compound & symmetry & method & remark & result \\
\hline
SnSi & Pmma & PBE & - & lattice parameter a 4.211 Å; cell parameter along the b axis 4.295 Å; c-axis lattice parameter 6.124 Å; crystallographic density Dx 4.401 g/cm3; mean nearest-neighbor separation 2.542 Å \\
CoB & Pnma & r2SCAN & doubtful & density of electronic states g(E) within roughly 0.2 eV on either side of the Fermi level 0.158 states/eV per atom \\